Calculated properties

1. spinel Co₃S₄: r2SCAN crystallographic density Dx 4.81 g/cm^3, E_hull (compound itself excluded from the hull) -43 meV per atom, atomization energy per atom 4.25 eV per atom; vs experimental value: density = 4.8772 g/cm³ (linnaeite, spinel type, 298 K, X-ray diffraction)
2. pyrochlore Y₂V₂O₇: r2SCAN+U crystallographic density Dx 5.20 g/cm^3, E_hull (compound itself excluded from the hull) 40 meV per atom
3. PbCu₂HgSeS₃ (space group Cm, no. 8): r2SCAN crystallographic density Dx 6.43 g/cm^3, E_hull (compound itself excluded from the hull) 95 meV per atom, atomization energy per atom 3.08 eV per atom, electronic density of states at the Fermi level N(EF) 0.23 per eV per atom
4. ErCuAs₂ (space group P4/nmm, no. 129): r2SCAN crystallographic density Dx 8.66 g/cm^3, E_hull (compound itself excluded from the hull) -20 meV per atom, electronic density of states at the Fermi level N(EF) 0.19 per eV per atom
5. Ti4PdZn (space group P4/mmm): r2SCAN+rVV10 crystallographic density Dx 6.35 g/cm^3, E_hull (compound itself excluded from the hull) -5 meV per atom, atomization energy per atom 4.62 eV per atom, electronic density of states at the Fermi level N(EF) 0.70 per eV per atom
6. SrSb₂S₄ (space group P2₁/c, no. 14): r2SCAN+rVV10 crystallographic density Dx 4.33 g/cm^3, E_hull (compound itself excluded from the hull) -2 meV per atom, atomization energy per atom 3.80 eV per atom
7. Fe8Ga (space group I4/mmm): r2SCAN crystallographic density Dx 7.96 g/cm^3, E_hull (compound itself excluded from the hull) 18 meV per atom, atomization energy per atom 4.50 eV per atom, electronic density of states at the Fermi level N(EF) 0.54 per eV per atom
8. La₃Pd₄As₄ (space group Immm, no. 71): r2SCAN crystallographic density Dx 8.11 g/cm^3, E_hull (compound itself excluded from the hull) 35 meV per atom, atomization energy per atom 4.80 eV per atom, electronic density of states at the Fermi level N(EF) 0.35 per eV per atom
9. Sr₂GdOsO₆ (space group C2/m, no. 12): r2SCAN crystallographic density Dx 7.28 g/cm^3, E_hull (compound itself excluded from the hull) 6 meV per atom, atomization energy per atom 5.97 eV per atom
10. Zn2Sn2AsP3 (space group C2): r2SCAN+rVV10 crystallographic density Dx 4.84 g/cm^3, E_hull (compound itself excluded from the hull) 2 meV per atom, atomization energy per atom 3.25 eV per atom
11. SrPr7Nb8O32 (space group C2): r2SCAN crystallographic density Dx 5.86 g/cm^3, E_hull (compound itself excluded from the hull) 29 meV per atom, electronic density of states at the Fermi level N(EF) 0.31 per eV per atom
12. Ba16Mn7GeO32 (space group C2/m): r2SCAN+U crystallographic density Dx 6.40 g/cm^3, E_hull (compound itself excluded from the hull) 42 meV per atom
13. β-CsBiS2 (space group P21/c): r2SCAN crystallographic density Dx 4.86 g/cm^3, E_hull (compound itself excluded from the hull) 10 meV per atom, atomization energy per atom 3.11 eV per atom
14. CuMg₂V₂O₈ (space group P2₁/c, no. 14): r2SCAN+U+rVV10 crystallographic density Dx 3.99 g/cm^3, E_hull (compound itself excluded from the hull) 0 meV per atom
15. 4M-YSeF: r2SCAN+rVV10 crystallographic density Dx 4.89 g/cm^3, E_hull (compound itself excluded from the hull) 15 meV per atom, atomization energy per atom 5.87 eV per atom
16. Fe₃Co₄Ge (space group Im-3m, no. 229): r2SCAN crystallographic density Dx 8.54 g/cm^3, E_hull (compound itself excluded from the hull) 16 meV per atom, atomization energy per atom 4.79 eV per atom, electronic density of states at the Fermi level N(EF) 0.27 per eV per atom